Simulation summary

cubic zinc sulphide, Te on the S site, on 1 of 16 sublattice sites by PBEsol -> energy of substitution 1.3 eV
Ga4Ir2Mn (C2/m) by HSE06 -> near-Fermi-level density of states (DOS, window half-width ≈ 0.4 eV) 0.226 states/eV per atom, spin polarisation near the Fermi level -24.50 %, highest spin magnetic moment among all atomic sites 4.072 μ_B
orthorhombic platinum silicide, Nb on the Si site, on 1 of 16 sublattice sites by HSE06 -> near-Fermi-level density of states (DOS, window half-width ≈ 0.4 eV) 0.204 states/eV per atom
CaSiSr (P31m), neutral Ca-on-Sr antisite, pure-element reservoirs, 27-atom supercell by PET-OMat-S (machine-learned potential) -> formation enthalpy 0.0 eV
GaNi5Se8 (I-4m2) by optB88-vdW -> near-Fermi-level density of states (DOS, window half-width ≈ 0.4 eV) 0.626 states/eV per atom
PtAlIn3Ga (I212121) by r²SCAN -> calculated E_gap 0.0 eV
MoSn5 (I4/mcm), neutral Mo-on-Sn antisite (9-fold site), 24-atom cell by optB88-vdW -> near-Fermi-level density of states (DOS, window half-width ≈ 0.4 eV) 0.488 states/eV per atom
Ge3Se4Sn3Te2 (Cm) by r²SCAN -> cell parameter a 18.45 Å, cell parameter along the b axis 4.165 Å, cell length c 8.756 Å, ∠(a, c) of the conventional cell 99.00 deg